{"compound": "HgAg2GeSe2S2", "space_group": "No. 5", "method": "r²SCAN+rVV10 and r²SCAN", "remark": "signs depend on the cell's orientation", "piezoelectric stress coefficient (e14) [C/m²]": 0.18, "piezoelectric stress coefficient (e16) [C/m²]": -0.22, "piezoelectric stress coefficient (e21) [C/m²]": 0.00, "piezoelectric stress coefficient (e22) [C/m²]": 0.28, "piezoelectric stress coefficient (e23) [C/m²]": 0.56, "piezoelectric stress coefficient (e25) [C/m²]": 0.37}
{"compound": "CuCo4AlSe8 (copper cobalt aluminum selenide)", "space_group": "No. 216", "method": "r²SCAN", "remark": "signs depend on the cell's orientation", "piezoelectric stress coefficient (e14) [C/m²]": 0.08}
{"compound": "CaZn3F8 (calcium zinc fluoride)", "space_group": "No. 8", "method": "r²SCAN", "remark": "signs depend on the cell's orientation", "piezoelectric stress coefficient (e31) [C/m²]": 0.32, "piezoelectric stress coefficient (e32) [C/m²]": -0.02, "piezoelectric stress coefficient (e33) [C/m²]": 0.77, "piezoelectric stress coefficient (e35) [C/m²]": -0.25}
{"compound": "CuP3O9", "space_group": "No. 9", "method": "r²SCAN and HSE06", "remark": "signs depend on the cell's orientation", "piezoelectric stress coefficient (e31) [C/m²]": -0.07, "piezoelectric stress coefficient (e32) [C/m²]": -0.09, "piezoelectric stress coefficient (e33) [C/m²]": 0.02, "piezoelectric stress coefficient (e35) [C/m²]": 0.09}